interstitial Zn in amorphous In₂O₃, q = +2, EF = Eg/2 above the VBM, average of the lowest-energy sites of all cells
functional: r2SCAN meta-GGA
remark: not checked against measurements; a learned potential made the glass
formation energy with μ_Zn = E(bulk Zn): -2.86 eV
E_sol (ref. free Zn atom): -4.33 eV

tetragonal Al₃Nb in No. 139, H bound to the Al vacancy, most favorable of the nonequivalent Al sites, H surrounded by 2 Nb and 2 Al, counting the cost of creating the vacancy, chemical potentials of H from gaseous H₂ and of Al from its elemental phase
functional: PBEsol on rescaled r2SCAN geometries
remark: not checked against measurements; it has a very soft mode at the vacancy, so its vibrations are rough
solution energy including r2SCAN zero-point energy: 1.79 eV

single Ga impurity in organosilicate low-k glass (SiCOH) with one methyl group for each three Si, q = +1, EF = Eg/2 above the VBM, average of the lowest-energy sites of all cells
functional: PBEsol on r2SCAN geometries
remark: not checked against measurements; the glass is a bond-switching model
formation energy with μ_Ga = E(bulk Ga): 1.32 eV
E_sol (ref. free Ga atom): -1.75 eV

extra lithium atom in amorphous hydrogenated silicon carbide (a-SiC:H) with H content of 42%, q = +1, EF = Eg/2 above the VBM, average of the lowest-energy sites of all cells
functional: r2SCAN+rVV10 on r2SCAN geometries
remark: not checked against measurements; the glass is a bond-switching model; the glass settled further in some cells
formation energy with μ_Li = E(bulk Li): 0.00 eV
E_sol (ref. free Li atom): -1.62 eV

interstitial Ta in amorphous Ta₃₆Si₁₄N₅₀, inserted into the largest voids, then relaxed, average over sites
functional: RPBE on r2SCAN geometries
remark: not checked against measurements; a learned potential made the glass; the glass settled further at some sites
formation energy with μ_Ta = E(bulk Ta): -0.19 eV

interstitial Ru in amorphous TaB₂, inserted into the largest voids, then relaxed, average over sites
functional: r2SCAN meta-GGA
remark: not checked against measurements; a learned potential made the glass
formation energy with μ_Ru = E(bulk Ru): 0.26 eV

hydrogenated amorphous SiCN with 39 atomic percent hydrogen (simulated as Si₃₆N₂₂C₂₈H₅₄), one triplet O2 molecule, lowest-energy site in one cell, centered 2.31 Å from the nearest atom of the pristine glass, shortest contact O–H 2.39 Å
functional: rev-vdW-DF2 on r2SCAN+rVV10 geometries
remark: not checked against measurements; the glass is a bond-switching model; the search can miss sites where the gas takes an electron or reacts
solution energy (relative to the free gas, negative if bound): -0.15 eV

hexagonal Zr in No. 194, substitutional Cu
functional: r2SCAN meta-GGA
remark: not checked against measurements
heat of solution of Cu from bulk copper: 0.57 eV

an extra Mo atom in amorphous Hf41Si11N48, relaxed from the largest voids, mean over sites
functional: RPBE on r2SCAN geometries
remark: not checked against measurements; a learned potential made the glass
formation energy with μ_Mo = E(bulk Mo): 1.44 eV

interstitial Mo in amorphous Zr₂Al₂O₇, q = +5, EF = Eg/2 above the VBM, average of the lowest-energy sites of all cells
functional: HSE06 on r2SCAN geometries
remark: not checked against measurements; a learned potential made the glass
E_sol (ref. free Mo atom): -3.95 eV

cubic Al₃Sc in No. 221, substitutional In on the Al site, element-rich limits at μi = μi(pure element) or where a vacancy formation energy reaches zero, other compounds neglected
functional: RPBE on r2SCAN geometries
remark: not checked against measurements
dissolution energy of In from bulk In (Al-rich): 0.56 eV
dissolution energy of In from bulk In (Sc-rich): -0.02 eV

cubic V in No. 229, C interstitial defect, minimum-energy position, CN = 6 (C–V), via dissociation of CH₄ into dissolved C and free H₂
functional: r2SCAN meta-GGA
remark: this method missed its lab check on heats of solution; run without spin, though r2SCAN would give the crystal moments
solution energy E_sol excluding zero-point energy: 0.10 eV
E_sol (with ZPE): -0.45 eV

hexagonal Si₂Ta in No. 180, substitutional Zn on the Ta site, element-rich limits at μi = μi(pure element) or where a vacancy formation energy reaches zero, other compounds neglected
functional: r2SCAN meta-GGA
remark: not checked against measurements
dissolution energy of Zn from bulk Zn (Ta-rich): 3.88 eV
dissolution energy of Zn from bulk Zn (Si-rich): 2.50 eV

tetragonal AlTi in No. 123, B bound to the Ti vacancy, B coordinated by 4 Ti and 8 Al, vacancy formation energy included, B from B₂H₆ releasing H₂, removed Ti referenced to elemental Ti
functional: r2SCAN+rVV10 on rescaled r2SCAN geometries
remark: not checked against measurements; run without spin, though r2SCAN would give the crystal moments; it has a very soft mode at the vacancy, so its vibrations are rough
solution energy including r2SCAN zero-point energy: 1.53 eV

tetragonal CNTi₂ in No. 141, substitutional W on the Ti site, ordered alloy
functional: r2SCAN meta-GGA
remark: not checked against measurements
solution energy of W relative to bulk W and bulk Ti: 2.64 eV

low-density amorphous form of SiO₂, one CO molecule, lowest-energy site in one cell, centered 3.28 Å from the nearest atom of the pristine glass, shortest contact C–O 3.23 Å
functional: rev-vdW-DF2 on r2SCAN+rVV10 geometries
remark: not checked against measurements; the glass is a bond-switching model
solution energy (relative to the free gas, negative if bound): -0.28 eV

cubic AlIr in No. 221, N interstitial defect, minimum-energy position, for NH₃ decomposing to dissolved N and free H₂
functional: r2SCAN+rVV10 on rescaled r2SCAN geometries
remark: not checked against measurements; the real crystal is probably full of vacancies, unlike this ideal one
solution energy E_sol excluding zero-point energy: 4.25 eV
solution energy including r2SCAN zero-point energy: 3.83 eV

interstitial Ru atom in organosilicate glass (SiCOH) with CH3:Si = 1:1, q = -1, EF = Eg/2 above the VBM, average of the lowest-energy sites of all cells
functional: HSE06 on r2SCAN geometries
remark: not checked against measurements; the glass is a bond-switching model
E_sol (ref. free Ru atom): 0.45 eV

an extra Sn atom in fluorosilicate glass (SiOF) with 7% F, charge +1, Fermi level at mid-gap, mean over cells' lowest sites
functional: PBEsol on r2SCAN geometries
remark: not checked against measurements; the glass is a bond-switching model
formation energy with μ_Sn = E(bulk Sn): 2.31 eV
E_sol (ref. free Sn atom): -1.26 eV

OSG (SiCOH) with a Si-CH₂-Si to Si-O-Si ratio of 1:3 (Si₃₂C₁₆O₄₈H₃₂ cell), one CH4 molecule, most favorable site in one cell, center to nearest glass atom 2.81 Å before insertion, shortest contact after insertion 2.49 Å for H–H
functional: PBE0-D3(BJ) on r2SCAN+rVV10 geometries
remark: not checked against measurements; the glass is a bond-switching model
solution energy (relative to the free gas, negative if bound): -0.33 eV

borosilicate glass with four B for every 15 Si, containing one interstitial Cu atom, q = 0, ensemble mean over amorphous models, lowest-energy site in each
functional: r2SCAN meta-GGA
remark: not checked against measurements; the glass is a bond-switching model
formation energy with μ_Cu = E(bulk Cu): 3.52 eV
E_sol (ref. free Cu atom): -0.38 eV

antimony interstitial in hydrogenated SiCN glass, 39 at.% hydrogen, q = -1, EF = Eg/2 above the VBM, average of the lowest-energy sites of all cells
functional: HSE06 on r2SCAN geometries
remark: not checked against measurements; the glass is a bond-switching model
E_sol (ref. free Sb atom): -0.66 eV

Ru interstitial in amorphous SiOCN with an H content of 11%, q = 0, ensemble mean over amorphous models, lowest-energy site in each
functional: r2SCAN meta-GGA
remark: not checked against measurements; the glass is a bond-switching model
formation energy with μ_Ru = E(bulk Ru): 2.95 eV
E_sol (ref. free Ru atom): -3.32 eV

tetragonal AlN₂Ti in No. 141, H interstitial defect, H at its most stable position, relative to H₂ gas
functional: r2SCAN+rVV10 on rescaled r2SCAN geometries
remark: not checked against measurements
solution energy E_sol excluding zero-point energy: 2.53 eV
solution energy including r2SCAN zero-point energy: 2.67 eV